First-principles data

rev-vdW-DF2 predicts that CH₃C(CH)OH* → CH₃C(C)OH* + H* on Ru(0001) has a C-H distance in the transition state (breaking bond) of 1.51 Å, a magnitude of the transition state's imaginary frequency (rigid slab) of 746 cm-1, a net Bader charge on the adsorbate in the transition state of -0.34 e and a zero-point correction to the forward barrier of -0.11 eV.
rev-vdW-DF2 predicts that CH₂C(O)CHC(CH)O* + O* → CH₂C(O)CHC(C)O* + OH* on Mo(111) has a C-H distance in the transition state (breaking bond) of 1.42 Å, a H-O distance in the transition state (forming bond) of 1.35 Å, a magnitude of the transition state's imaginary frequency (rigid slab) of 1522 cm-1, a net Bader charge on the adsorbate in the transition state of -3.28 e and a zero-point correction to the forward barrier of -0.15 eV.
rev-vdW-DF2 gives CH₂CHCHCO* → CHCHCHCO* + H* on Rh(211) a C-H distance in the transition state (breaking bond) of 1.52 Å, a magnitude of the transition state's imaginary frequency (rigid slab) of 783 cm-1, a net Bader charge on the adsorbate in the transition state of -0.55 e and a zero-point correction to the forward barrier of -0.19 eV.
rev-vdW-DF2 gives the decomposition CH₃CH(O)CH₂NCH* → CH₃CH(O)CH₂NC* + H* over Ni-terminated δ-Ni₂Si(100), indexed with b < a < c a C-H distance in the transition state (breaking bond) of 1.56 Å, a magnitude of the transition state's imaginary frequency (rigid slab) of 640 cm-1, a net Bader charge on the adsorbate in the transition state of -1.43 e and a zero-point correction to the forward barrier of -0.17 eV.